Simulation summary

formula	symmetry	system	theory	remark	lowest q = 0 optical phonon frequency ν_opt (minus sign if imaginary) [1/cm]
SiGe	R3m, #160	biaxially strained by +0.5% in the (0001) plane	GFN1-xTB (tight binding)	-	71.12
Ta2CrN3	P-6, #174	-	PET-OMat-S (machine-learned potential)	-	138.4
MgZnCl4	P-4m2, #115	-	LDA	-	44.21
TaNb	Cmmm, #65	+2.25% shear deformation between [010] and [001]	SevenNet-l3i5 (machine-learned potential)	-	99.22
InGaAlSb3	P3m1	+1.5% biaxial strain in the (0001) plane	PET-OMat-S (machine-learned potential)	-	32.32
SnGeO4	Cmmm	+1.5% uniaxial strain along [100], other dimensions held	CHGNet 0.3.0 (machine-learned potential)	-	110.5
CdPSe3	-	2D sheet, biaxial strain ε_∥ = +2%	PET-MAD-S 1.6+D3(BJ) (machine-learned potential)	doubtful	21.70
tetradymite-type Sb2SeTe2	-	-1.5% [11-20] uniaxial strain	PBE+D3(BJ)	-	49.37
HfSSe	-	2D sheet	GGA-PBEsol	-	108.0
MgSiO3	C2/m	-	r2SCAN+D3(BJ)-ATM	-	156.4
GaAlPSb	R3m, #160	-	GGA-PBE	-	69.94
Mg3Cd4HgTe8	Pm, #6	-	MACE-MPA-0 (machine-learned potential)	-	22.29
Sc2PbTiO6	Pmn21, #31	-	MACE-MPA-0 (machine-learned potential)	-	65.84
Hg2Ca2AsSb	P4mm, #99	-	PET-OMat-S (machine-learned potential)	-	24.69
MnFe3	Pm-3m, #221	-	GGA-PBE	doubtful	153.5
SnGeBi4Se8	C2/m, #12	-	LDA	-	35.63
HgTe	P3221	+1.5% biaxial strain in the (0001) plane	PBE+D3	-	24.51
Pb2GeSiO8	P3, #143	-	SevenNet-l3i5 (machine-learned potential)	-	-90.14
BaSe2	I4/mmm, #139	-	GGA-PBEsol	-	49.37
Ga2AlAs3	P3m1, #156	biaxially strained by -2.4% in the (10-10) plane	GFN1-xTB (tight binding)	-	38.62
In3PSb2	I-4m2	+0.5% biaxial strain in the (001) plane	PET-MAD-S 1.6 (machine-learned potential)	-	43.33
TaAsBr	-	2D sheet	MACE-MPA-0 (machine-learned potential)	-	107.0
MgGe2Br6	P-3m1, #164	-	rVV10	-	17.04
Tl2SnPbI6	P4/mmm	-	PET-MAD-S 1.6 (machine-learned potential)	-	-41.03
HfPdAl	F-43m, #216	in the unit cell of HfAuAl	optB88-vdW	-	152.7
TaPtAl2	I4/mmm, #139	-	GGA-PBEsol	-	100.9
B2 RuAl	-	biaxially strained by +1% in the (111) plane	GGA-PBEsol	-	305.4
Al4Sb3As	P-43m, #215	-	GGA-PBEsol	-	64.31
SnSiO4	Cmmm, #65	+3.6% shear deformation between [100] and [001]	GGA-PBE	-	140.8
rock-salt SnP	Fm-3m	-4.5% uniaxial strain along [001], other dimensions held	GGA-PBEsol	-	102.6
Sr2H2ClBr	P4mm	at 8 GPa	PET-OMAD-S (machine-learned potential)	-	105.6
In2GaP3	Cm, #8	-	GGA-PBE	-	53.15